DFT results

We ran r2SCAN+rVV10 on a Pca2_1 HfO2 (111) slab in vacuum (5 cation layers) (c as the polar axis, biaxial strain of -1.5%, OH⁻/H⁺ adsorbed on the positive/negative polar surfaces, 1 each per 44 Å²) (remark: not checked against measurements) and found that its average bond length d_avg of O coordinated to 2 metal atoms at the surface with negative polarization charge is 1.99 angstrom, its mean QTAIM charge of O coordinated by 2 cations at the negative-polarization surface is -1.27 e, its average bond length d_avg of O coordinated to 3 metal atoms at the surface with negative polarization charge is 2.12 angstrom, its mean QTAIM charge of O coordinated by 3 cations at the negative-polarization surface is -1.33 e, its average bond length d_avg of O coordinated to 4 metal atoms at the surface with negative polarization charge is 2.16 angstrom and its mean QTAIM charge of O coordinated by 4 cations at the negative-polarization surface is -1.33 e.
When a nonpolar o-phase (Pbcn) Hf0.5Zr0.5O2 (011) film with 12 layers of metal ions and vacuum on both sides (Miller indices referred to a 4.9 × 5.7 × 5.2 Å cell, alternating Hf and Zr planes, clean surface) is calculated with r2SCAN+rVV10 (remark: not checked against measurements), the average M–O_2c bond length at the higher-vacuum-level surface is 1.98 angstrom, the mean net atomic charge from Bader analysis for oxygen bonded to 2 cations at the surface with the higher vacuum energy level is -1.25 e, the average M–O_3c bond length at the higher-vacuum-level surface is 2.07 angstrom and the mean net atomic charge from Bader analysis for oxygen bonded to 3 cations at the surface with the higher vacuum energy level is -1.32 e.
When a Pca2_1 ZrO2 (001) slab in vacuum (8 cation layers) (without surface passivation, polar axis along [001], surfaces designated by the film's polarization as cut) is calculated with r2SCAN+rVV10 (remark: not checked against measurements; the film left that phase as it relaxed, and what it became depends on the search), the average bond length d_avg of O coordinated to 2 metal atoms at the surface with positive polarization charge is 2.04 angstrom, the mean Bader charge of 2-coordinate oxygen at the positively polarised face is -1.27 e, the average bond length d_avg of O coordinated to 3 metal atoms at the surface with positive polarization charge is 2.07 angstrom, the mean Bader charge of 3-coordinate oxygen at the positively polarised face is -1.30 e, the average bond length d_avg of O coordinated to 4 metal atoms at the surface with positive polarization charge is 2.25 angstrom and the mean Bader charge of 4-coordinate oxygen at the positively polarised face is -1.37 e.
We ran r2SCAN+rVV10 on an isolated TiO2(100) slab of 7 cation layers cleaved from bulk anatase (I41/amd) (before adsorption) (remark: not checked against measurements) and found that its average bond length of 2-fold coordinated surface O is 1.83 angstrom, its average Bader charge on surface O atoms bonded to 2 cations is -1.03 e, its average bond length of 3-fold coordinated surface O is 2.00 angstrom and its average Bader charge on surface O atoms bonded to 3 cations is -1.25 e.
When a freestanding rutile-type SnO2 (P42/mnm) nanosheet with (100) faces and a thickness of 2 cation layers (before adsorption) is calculated with r2SCAN+rVV10 (remark: not checked against measurements), the average bond length of 2-fold coordinated surface O is 2.00 angstrom, the average Bader charge on surface O atoms bonded to 2 cations is -1.16 e, the average bond length of 3-fold coordinated surface O is 2.10 angstrom and the average Bader charge on surface O atoms bonded to 3 cations is -1.28 e.